DFT results

NiAs-type IrSn
functional: WC
density of states within about 0.2 eV of the Fermi level: 0.397 states/eV per atom
mean Fermi velocity: 7.694 10⁵ m/s

VWO2 in R-3m
functional: DFT (r2SCAN)
density of states within about 0.2 eV of the Fermi level: 0.670 states/eV per atom
mean Fermi velocity: 3.387 10⁵ m/s

Gd2MnFe2 in Immm
functional: DFT (PBEsol)
density of states within about 0.2 eV of the Fermi level: 1.122 states/eV per atom
spin polarisation near the Fermi level: 0.91 %
shear modulus (Hill average): 33.98 GPa
Young's modulus (Hill average): 92.29 GPa
largest spin moment on one atom: 7.114 μB
Poisson's ratio (Hill average): 0.358

Ni2AgZn in P4/mmm
functional: hybrid DFT (HSE06)
density of states within about 0.2 eV of the Fermi level: 0.188 states/eV per atom
mean Fermi velocity: 8.316 10⁵ m/s
shear modulus (Hill average): 54.90 GPa
Young's modulus (Hill average): 145.5 GPa
elastic constant C11: 177.3 GPa
elastic constant C12: 115.4 GPa

La3YO in Pm-3m, at 0.5 GPa
functional: DFT-LDA
density of states within about 0.2 eV of the Fermi level: 0.759 states/eV per atom

ScLaSi2 in Amm2
functional: DFT-LDA
density of states within about 0.2 eV of the Fermi level: 0.779 states/eV per atom
mean Fermi velocity: 2.605 10⁵ m/s

Zr2MoAu in P4/mmm
functional: WC
density of states within about 0.2 eV of the Fermi level: 0.790 states/eV per atom
mean Fermi velocity: 3.961 10⁵ m/s

Nb2Pt in I4/mcm, -1.6% biaxial strain in the (001) plane
functional: DFT-LDA
density of states within about 0.2 eV of the Fermi level: 0.999 states/eV per atom